{"formula": "Ba6Au3As2P", "sg": "Immm", "xc": "PBEsol", "θ_D from elastic constants [K]": 192.7}